## Zn6SeS5 (P31m)
r²SCAN results
density: 4.357 g/cm^3
⟨d_NN⟩: 2.341 Å
a-axis lattice constant: 6.644 Å
c lattice constant: 6.295 Å
average distance between S and its 4 nearest neighbours: 2.337 Å
average distance between Se and its 4 nearest neighbours: 2.439 Å

## MgSO4 (I-4), [001] axis strained uniaxially by +0.5%
B1WC results
calculated band gap: 7.44 eV

## MgSn2Bi2 (Cmc21)
GGA-PBEsol results
density: 7.945 g/cm^3
⟨d_NN⟩: 3.099 Å
a-axis lattice constant: 4.831 Å
lattice constant b: 17.65 Å
c lattice constant: 6.663 Å
mean first-shell distance at the Bi site: 3.207 Å

## Rb4SeTe (P4/mmm)
r²SCAN results
heat of formation: -1.23 eV/atom

## Cu3AlNi2O6 (C2/m)
SCAN+rVV10 results
magnetic moment: 0.17 μB per atom

## CdGa4P4Se (R3m)
GGA-PBEsol results
hole eff. mass (directional harmonic avg.): 0.220 mₑ

## SrGa2Ge2O8 (P-3)
r²SCAN results
heat of formation: -2.18 eV/atom

## CsRb2As (Fm-3m)
PET-OMAD-S (machine-learned potential) results
heat of formation: -0.26 eV/atom

## Fe3Ni3Ga2 (Fmmm)
DFT-LDA results
remark: doubtful: it includes the strain energy of another functional's geometry
heat of formation: -0.15 eV/atom

## Rb2Li2SeTe (P4mm), with the lattice vectors of K2Li2SeTe
PET-OMAD-S (machine-learned potential) results
remark: without LO-TO splitting
highest-frequency Γ mode without LO–TO splitting: 353 cm^-1

## Cu4SiGeTe6 (Cm)
PET-OMat-S (machine-learned potential) results
mean atomic volume: 27.1 Å³/atom

## Na2Cu2HfTe4 (C2/m)
HSE results
mean atomic volume: 26.0 Å³/atom

## Ca3Cd2Cu2As4 (P-3m1)
HSE results
mean atomic volume: 21.9 Å³/atom

## Rb3Li2I5 (Immm)
HSE results
a-axis lattice constant: 4.588 Å
lattice constant b: 6.263 Å
c lattice constant: 27.30 Å
density: 3.830 g/cm^3
⟨d_NN⟩: 3.198 Å
average distance between Li and its 5 nearest neighbours: 2.934 Å

## NaLiMgSe2 (I-4m2)
MACE-MPA-0+D3(BJ) (machine-learned potential) results
mean atomic volume: 22.5 Å³/atom

## Mg3VO4 (P2/c), -3.6% biaxial strain parallel to (100), zero out-of-plane strain
HSE results
min. optical phonon freq. at Γ (imag. as negative): 227.5 cm^-1

## Zr3InC (Pm-3m)
HSE03 results
near-Fermi-level density of states (DOS, window half-width ≈ 0.2 eV): 0.412 states/eV per atom
G_Hill: 84.07 GPa
Young's modulus (Voigt–Reuss–Hill average): 210.9 GPa
C11: 282.0 GPa
C12: 73.44 GPa
C44: 72.76 GPa

## CdZn3Se2STe (Cm)
GGA-PBEsol results
remark: doubtful
orientationally averaged electronic relative permittivity ε_r,∞: 7.806
mean long-wavelength refractive index: 2.794

## Cs2PbCl2At2 (I4/mmm), [110] axis strained uniaxially by +2%
r²SCAN results
mean atomic volume: 46.1 Å³/atom

## SrMgPdSi2 (I-4m2)
r²SCAN results
ab-plane electron-phonon resistivity at 300 K: 16.08 μΩ-cm
phonon-limited electrical resistivity ρ_c at 300 K: 16.55 μΩ-cm
electron-phonon coupling constant λ: 0.292
electronic mean free path at T = 300 K: 11.99 nm

## MgCdSc8Zr2 (I4/mmm), (110) in-plane biaxial strain of -0.8%
r2SCAN+D3(BJ) results
mean atomic volume: 23.0 Å³/atom

## BaSrCdAs2 (Cmc2_1), (001) in-plane biaxial strain of -1%
r²SCAN results
calculated minimum direct energy gap: 0.960 eV

## GaGeS (R-3m)
optB88-vdW results
remark: doubtful: it includes the strain energy of another functional's geometry
heat of formation: -0.46 eV/atom

## PdZn5 (P-62m)
r²SCAN results
heat of formation: -0.25 eV/atom

## Mg2C3 (C2/m), +2.4% uniaxial strain along [001]
r²SCAN results
remark: without LO-TO splitting
highest-frequency Γ mode without LO–TO splitting: 1729 cm^-1

## InGaPSb (R3m), uniaxially strained by +3.6% along [0001], zero transverse strain
PET-OMat-S (machine-learned potential) results
remark: without LO-TO splitting
highest-frequency Γ mode without LO–TO splitting: 286 cm^-1

## Sr2AuNi2 (Immm)
DFT-LDA results
near-Fermi-level density of states (DOS, window half-width ≈ 0.2 eV): 0.548 states/eV per atom

## Pt8Ni2ZnHg (I4/mmm)
SevenNet-0 (machine-learned potential) results
speed of sound (shear waves, polycrystal): 1.398 km s⁻¹
θ_D from the mean sound velocity: 189.8 K

## Be4SO3 (P-43m)
AM05 results
remark: doubtful
hole eff. mass (directional harmonic avg.): 0.676 mₑ

## La3YS6 (P3m1)
r²SCAN results
calculated minimum direct energy gap: 2.628 eV

## MgBe2Zn2Se5 (R3m)
r²SCAN results
heat of formation: -0.95 eV/atom

## Li2CdSiS3Te (Cm)
r²SCAN results
hole eff. mass (directional harmonic avg.): 1.017 mₑ
highest zone-center phonon frequency of the computed cell: 514.5 cm^-1